At the r²SCAN on r²SCAN+rVV10 geometries level, a surface Hf atom (bonded to 6 O, and to Cl of the adsorbate; 3.1 Å below the adsorbate-free surface's top heavy atom) beside intact adsorbed SiCl4 on amorphous HfO2 with 6.7 OH per nm² (coverage 0.84 per nm²) (remark: one small patch, and a learned potential made the glass; at best metastable, as a reacted form is lower) shows a Hf Bader charge (ground state) of 2.65 e and a Bader charge on Hf in the core-hole state, including the charge of the hole of 2.78 e.

At the r²SCAN level, a F atom occupying an O lattice site in HfZrO$_4$ in Pc, No. 7 (polar orthorhombic phase, Hf and Zr in alternate (001) planes, charge +1, on the O site with 2 Hf at 2.04 to 2.13 Å and 1 Zr at 2.17 Å) shows a QTAIM charge of a single Hf atom 2.1 Å away from the defect centre of 2.67 e, a QTAIM charge of a single Hf atom 2.3 Å away from the defect centre of 2.66 e, a QTAIM charge of a single Zr atom 2.3 Å away from the defect centre of 2.67 e, a QTAIM charge of a single O atom 2.5 Å away from the defect centre of -1.34 e, a QTAIM charge of a single O atom 2.6 Å away from the defect centre of -1.32 e and an avg. Bader charge (3 O sites, 2.7 Å from defect center) of -1.33 e.

At the r²SCAN level, a Hf atom (bonded to 1 F at 2.02 Å and 5 O at 2.02 to 2.19 Å; bonded to the added F; 3.1 Å into the monoclinic HfO2(010) from the electrode's outer plane) at F on O's site (1.6 Å into the monoclinic HfO2(010) from the electrode's outer plane) in a stack of TiN(001)/m-HfO$_2$(010)/TiN(001) (+7.5 O/nm²) (remark: one small model of the interface) shows a Hf Bader charge (ground state) of 2.73 e and an electron gain Δn at the core-hole site (bands within ~1 eV of E$_F$) of 0.24.

At the r²SCAN on r²SCAN+rVV10 geometries level, a Hf atom (in C4H13HfN2O; bonded to 2 N and O, and to 2 O of the surface) of the adsorbed product of the step O-Hf(C5H5)(NMe2)2* + H2O → O-Hf(NMe2)2(OH)* + CpH (earlier: HfCp(NMe2)3 binds at O-H and loses NMe2 as HNMe2) on α-cristobalite SiO2(101) with 4.9 single silanols per nm² (coverage 0.61 per nm²) (remark: the product may have lower forms) shows a Hf Bader charge (ground state) of 2.49 e, a Bader charge on Hf in the core-hole state, including the charge of the hole of 2.56 e and an adsorbate's uptake of Bader electrons in response to core ionisation (overstates the charge transfer) of 0.26.

At the r²SCAN level, substitutional Hf on the Si site at the (4,2) single Shockley stacking fault on the (0001) plane in SiC in P6$_3$mc, No. 186 (6H polytype, Zhdanov numbers counted towards the Si face, charge 0) shows a Bader charge on Hf at the site closest to the fault plane of 2.07 e, a nearest-neighbour distance of Hf at the site closest to the fault plane of 2.086 angstrom, a Bader charge of Hf far from the fault of 2.10 e, a d$_{NN}$(Hf) far from the fault of 2.091 angstrom and a defect relaxation volume away from the fault, in the bulk-like region of 10.1 Å³.

According to r²SCAN on r²SCAN+rVV10 geometries, a Hf atom (in Cl3Hf; bonded to 3 Cl, and to Si of the surface) of the adsorbed product of the step Si-H* + HfCl4 → Si-HfCl3* + HCl on H/Si(111) (1 ML, one H on each top Si) (coverage 0.87 per nm²) (remark: the product may have lower forms) has a Hf Bader charge (ground state) of 2.10 e.

According to r²SCAN on r²SCAN+rVV10 geometries, a Hf atom (in H4HfN2; bonded to 2 N, and to 3 N of the surface) of the adsorbed product of the step N-H* + N-Hf(NH2)3* → (N)2Hf(NH2)2* + NH3 (earlier: HfCl4 binds at N-H and loses Cl as HCl, then NH3 replaces the grafted group's Cl with NH2, releasing HCl (three times)) on AlN (10$\bar{1}$0) face with all top aluminum sites singly occupied by NH$_2$ and all top nitrogen sites singly occupied by hydrogen (coverage 1.08 per nm²) (remark: the product may have lower forms) has a Hf Bader charge (ground state) of 2.44 e, a Bader charge on Hf in the core-hole state, including the charge of the hole of 2.51 e and an adsorbate's uptake of Bader electrons in response to core ionisation (overstates the charge transfer) of 0.57.

According to r²SCAN on r²SCAN+rVV10 geometries, a Hf atom (bonded to 4 N, and to 3 O of the surface) of intact adsorbed Hf(NEtMe)4 on clean α-Al$_2$O$_3$(0001) slab (coverage 0.73 per nm²) has a Hf Bader charge (ground state) of 2.51 e, a Bader charge on Hf in the core-hole state, including the charge of the hole of 2.47 e and an adsorbate's uptake of Bader electrons in response to core ionisation (overstates the charge transfer) of 0.29.

At the r²SCAN+rVV10 level, isolated Hf atom on defective free-standing ML 1T-ZrS$_2$ (one V_S, upper S sublayer) (where it lands from below) shows a QTAIM charge of Hf of 1.23 e, a local magnetic moment on the Hf atom from Hirshfeld partitioning of 0.00 μB, a net spin moment of 0 μB, a minimum Hf–S separation of 2.39 angstrom and a minimum Hf–Zr separation of 3.06 angstrom.

According to r²SCAN on r²SCAN+rVV10 geometries, a Hf atom (in C10H10Hf; bonded to 8 C, and to 4 W of the surface) of reacted HfCp2Me2 (split into C10H10Hf (on W) and 2 × CH3 (on W)) on bare W(110) surface (coverage 0.88 per nm²) (remark: other products may be lower) has a Hf Bader charge (ground state) of 1.62 e, a Bader charge on Hf in the core-hole state, including the charge of the hole of 1.12 e and an adsorbate's uptake of Bader electrons in response to core ionisation (overstates the charge transfer) of 1.30.

According to r²SCAN on r²SCAN+rVV10 geometries, a Hf atom (in H6HfN3; bonded to 3 N, and to 3 N of the surface) of the adsorbed product of the step N-HfCl(NH2)2* + NH3 → N-Hf(NH2)3* + HCl (earlier: HfCl4 binds at N-H and loses Cl as HCl, then NH3 replaces the grafted group's Cl with NH2, releasing HCl (twice)) on β-Si3N4(0001) with 6.0 NH2 and 6.0 NH per nm² (coverage 0.67 per nm²) (remark: the product may have lower forms) has a Hf Bader charge (ground state) of 2.49 e, a Bader charge on Hf in the core-hole state, including the charge of the hole of 2.54 e and an adsorbate's uptake of Bader electrons in response to core ionisation (overstates the charge transfer) of 0.43.